Calculated properties

Calculations on the reaction [C8H17O3P]H* + HfCp(NMe2)3 → [C8H17O3P]Hf(C5H5)(NMe2)2* + HNMe2 (HfCp(NMe2)3 = (cyclopentadienyl)tris(dimethylamido)hafnium) at a full inhibitor layer of octylphosphonic acid (bound by OctPO3H2 → PC8H18O3* + ½ H2; 5.4 per nm²), less one molecule per cell, on bare W(110) slab (supercell area 1.48 nm², p_gas = 10 Pa) with transition-state theory on r²SCAN+rVV10 (remark: not checked against measurements; from a constrained structure, not a true saddle; the reference layer relaxed to a lower form; with estimated vibrations) yield an Arrhenius activation energy for reaction from the adsorbed state (250 °C) of 7.24 eV, a log10 of the prefactor of the reaction from the adsorbed state in s⁻¹ at 250 °C of 8.2, a decadic logarithm of the rate coefficient in s⁻¹ for reaction out of the adsorbed state at 250 °C of -61.5 and a lg of the reactive collision probability at the surface at 250 °C of -75.2. With transition-state theory on HSE06-D3(BJ)//r²SCAN+rVV10, we obtain for the reaction Ge2H6 → GeH2(GeH3)* + H* (opening one of the surface's Si-O bonds) on dehydrated surface of amorphous SiO2 bearing strained, exposed Si centers and 1.4 free OH groups per square nanometer (supercell area 1.45 nm², p_gas = 10 Pa) (remark: r2SCAN+rVV10 missed its lab check on sticking probabilities; one patch of a glass that a learned potential made; the slab has a lower form) an Arrhenius activation energy for reaction from the adsorbed state (250 °C) of 0.67 eV, a decadic logarithm of the rate coefficient in s⁻¹ for reaction out of the adsorbed state at 250 °C of 4.7, a log10 of the reverse rate constant in s⁻¹ at 250 °C of 0.7 and a log10(r_fwd / s⁻¹) per site at 250 °C, reverse reaction neglected of -1.5.